Simulation summary

crystal; symmetry; method; relative mass increase Δm/m_0 for the first Mg uptake step [%]
Zr₅Si₃O; #193; r²SCAN; 2.2